DFT results

Calculations on the reaction Si-H + H2O → Si-OH + H2 of one molecule with one Si-H bond in hydrogenated silicon-rich silicon nitride (SRN, a-SiN:H, H atomic fraction 13%) represented by Si<sub>52</sub>N<sub>56</sub>H<sub>16</sub> (at one 1.48 Å bond picked as typical, with the attacked Si bonded to 1 H, 2 N and 1 Si, and the leaving H to 1 Si, in the product) with r2SCAN+rVV10 (remark: the glass is a bond-switching model) yield a Bader charge of the attacked Si of 2.27 e and a Bader charge of the molecule's O of -1.46 e.
With r2SCAN on r2SCAN+rVV10 geometries, we obtain for La in place of Zr at the 180° domain wall on (010) in polar orthorhombic (Pca21) ZrO2 (with the tetragonal pattern kept and the polar layers in register, charge -1, defect at (0, 0, 0) of the non-polar parent's cell, one defect per 54 Å² of wall, wall moving with oxygen staying in its cation tetrahedron) (remark: not checked against measurements) a barrier for the same area of wall without the defect of 0.056 eV.
Calculations on the Al-O pair (Al on Cu's site and interstitial O) in Cu (Fm-3m) (108-site supercell, 1.77 Å apart, sharing no host neighbours, O beside 5 Cu) with r2SCAN (remark: not checked against measurements) yield a binding energy (positive if they attract) of 0.661 eV.
With PBE0-D3(BJ)//ωB97X-D3(BJ), we obtain for the gas-phase dissociation Htfac → tfac + H (parent molecule: trifluoroacetylacetone (enol), tfac: the neutral radical of the trifluoroacetylacetonato ligand) (remark: not checked against measurements) a bond dissociation energy at 0 K of 4.00 eV.
Calculations on the reaction Ru(tmm)(CO)3 → RuC7H6O3* (in which its C bonds to the surface's N; Ru(tmm)(CO)3 = tricarbonyl(trimethylenemethane)ruthenium) on clean (100) surface of TiN (1.16 nm² surface unit cell, gas-phase pressure of 10 Pa) with transition-state theory on rev-vdW-DF2//r2SCAN+rVV10 (remark: this method missed its lab check on sticking probabilities) yield a log10 of the rate constant of the reaction from the adsorbed state in s⁻¹ (250 °C) of 7.5.
Calculations on the surface reaction CH<sub>3</sub>NC(CH<sub>3</sub>)NCH<sub>2</sub>_ads → CH<sub>3</sub>NC(CH<sub>3</sub>)NCH_ads + H_ads on RhAl(110), Al/Rh termination with harmonic transition-state theory on r2SCAN+rVV10//rev-vdW-DF2 (remark: the same calculation in rev-vdW-DF2 missed its lab check on barriers) yield a log10 of the forward rate constant in s⁻¹ (200 °C) of 7.3, a log10 of the forward rate constant in s⁻¹ (300 °C) of 8.4, a log10 of the forward rate constant in s⁻¹ (400 °C) of 9.1, a log10 of the backward rate constant in s⁻¹ (300 °C, per site at unit coverages) of 7.3 and a log10 of the reaction probability per collision from the gas (300 °C) of 0.0.
Calculations on ε-Ti<sub>2</sub>N (P4<sub>2</sub>/mnm) with RPBE//rev-vdW-DF2 (remark: not checked against measurements) yield a harmonic free energy of formation at 200 °C (from solid Ti and N2 gas at 1 bar) of -1.012 eV/atom, a harmonic free energy of formation at 300 °C (from solid Ti and N2 gas at 1 bar) of -0.976 eV/atom and a harmonic free energy of formation at 400 °C (from solid Ti and N2 gas at 1 bar) of -0.940 eV/atom.
Calculations on a surface Si atom (bonded to 4 Ni and Si, and to O of the adsorbate; 0.1 Å above the adsorbate-free surface's top heavy atom) beside reacted N2O (split into N2 (on Ni) and O (on Si)) on NiSi(010) (clean surface, Pnma indexing, b = shortest axis) (surface coverage 0.89 nm⁻²) with r2SCAN ΔSCF on r2SCAN+rVV10 geometries (remark: its lab check passed, but had no case like this; the thin slab distorts; the surface is metastable, as it has a lower form; other products may be lower) yield a core-level Si 2p3/2 binding energy (from the Fermi level, calibrated to one measured line) of 99.90 eV, a core-level Si 2p3/2 binding-energy shift (relative to the substrate's own line) of 0.33 eV, an initial-state part of the Si 2p3/2 shift (relative to the substrate's own line) of 0.15 eV and a final-state (screening) part of the Si 2p3/2 shift (relative to the substrate's own line) of 0.18 eV.